Calculated properties

- Rb2Ag3BH4 in P3: r2SCAN+rVV10 least plasma energy over polarisations 0.36 eV, share of sunlight that a flat surface absorbs 38 %, plasmonic quality −ε1/ε2 at 633 nm 1.42, reflectance at 633 nm 67 %, transmittance of daylight through a film 10 nm thick 81 %, contrast of the reflectance between polarisations at 633 nm 68 points
- Na6HCl3 in P4mm: DFT (r2SCAN) least plasma energy over polarisations 0.20 eV, share of sunlight that a flat surface absorbs 63 %, plasmonic quality −ε1/ε2 at 633 nm 0.00, reflectance at 633 nm 34 %, contrast of the reflectance between polarisations at 633 nm 2 points
- Hg4TaCl6 in Ama2: r2SCAN+rVV10 least plasma energy over polarisations 0.08 eV, share of sunlight that a flat surface absorbs 60 %, plasmonic quality −ε1/ε2 at 633 nm 0.00, reflectance at 633 nm 36 %, transmittance of daylight through a film 10 nm thick 77 %, contrast of the reflectance between polarisations at 633 nm 54 points
- Li₂TaN₂ in No. 164: r2SCAN+rVV10 least plasma energy over polarisations 1.14 eV, share of sunlight that a flat surface absorbs 50 %, plasmonic quality −ε1/ε2 at 633 nm 0.00, reflectance at 633 nm 51 %
- BiTaSe2 in P-6m2, wavelength: 633, thickness: 10: r2SCAN+rVV10 least plasma energy over polarisations 1.79 eV, reflectance at 633 nm 38 %, plasmonic quality −ε1/ε2 at 633 nm 0.00, lightness L* 65, redness a* 7, yellowness b* -10
- CaZrPt in No. 216, wavelength: 633, thickness: 10: DFT-PBEsol least plasma energy over polarisations 4.10 eV, reflectance at 633 nm 61 %, plasmonic quality −ε1/ε2 at 633 nm 0.53, lightness L* 78, redness a* 3, yellowness b* 23
- K₂Cu₅P₃ in No. 160: r2SCAN+rVV10 least plasma energy over polarisations 0.07 eV, share of sunlight that a flat surface absorbs 56 %, plasmonic quality −ε1/ε2 at 633 nm 0.00, reflectance at 633 nm 31 %
- ScTiRh₅P₂ in No. 123, wavelength: 350, thickness: 10: DFT (r2SCAN) least plasma energy over polarisations 2.87 eV, reflectance at 350 nm 55 %, plasmonic quality −ε1/ε2 at 350 nm 0.33, lightness L* 82, redness a* 1, yellowness b* 0.00